{"formula": "NiScMg (10-10) surface", "sg": "P-62m, no. 189", "case": "6.1 Å film", "xc": "HSE06", "remark": "doubtful: it includes the strain energy of another functional's geometry", "surface energy [J/m²]": 1.27}
{"formula": "FePt4Pd", "sg": "P4/mmm", "case": "(110) surface, 5.8 Å film", "xc": "HSE06", "remark": "doubtful: it includes the strain energy of another functional's geometry", "surface energy [J/m²]": 1.98}